[PBEsol] tetragonal MgSc2InN (space group P4/mmm, no. 123) (remark: doubtful): ρ(300 K) = 39.7 μΩ-cm
[PBEsol] Nb2AgC (space group R-3m): bulk modulus B = 176 GPa
[r2SCAN] rhombohedral LuZrN2 (space group R-3m, no. 166): average volume per atom = 12.5 Å³/atom
[WC] trigonal Co2Al2Si (space group P-3m1, no. 164): theoretical E_gap = 0.00 eV
[PET-OMAD-S (machine-learned potential)] cubic SnPb3Te4 (space group Pm-3m, no. 221): bulk modulus B = 44 GPa
[HISS] tetragonal YZrC2 (space group P4/mmm, no. 123): theoretical E_gap = 0.00 eV
[r2SCAN] monoclinic Au2HgSnTeSe3 (space group Cm, no. 8): ΔE_f = -0.15 eV atom⁻¹
[rVV10] tetragonal LaIn2Al (space group P4/mmm, no. 123): ΔE_f = -0.37 eV atom⁻¹
[optB86b-vdW] tetragonal Pt2AuAl (space group P4/mmm, no. 123): ΔE_f = -0.56 eV atom⁻¹
[r2SCAN+SOC] tetragonal CaSi2Al2 (space group P4/nmm, no. 129): ΔE_f = -0.18 eV atom⁻¹
[r2SCAN] zinc-blende MgSe (space group F-43m, no. 216), +1.2% biaxial strain in the (001) plane: lowest zone-center optical phonon frequency (negative if imaginary) = 267.4 1/cm, average κ_L at 300 K = 27.30 W/m-K, κ_L (⊥ c, 300 K) = 27.39 W/m-K, c-axis lattice thermal conductivity at 300 K = 27.12 W/m-K, orientation-averaged phonon thermal conductivity at 300 K for isotopically pure material = 30.39 W/m-K
[r2SCAN] orthorhombic ordered InP0.8Sb0.2 (space group Imm2, no. 44), -3.6% biaxial strain in the (100) plane, other dimensions held (remark: without LO-TO splitting): maximum zone-center phonon frequency (no LO-TO splitting) = 365 1/cm